Computed values

## PbCdCl4 (space group P2/m, monoclinic)
LDA results
conduction-band effective mass: 0.67 m₀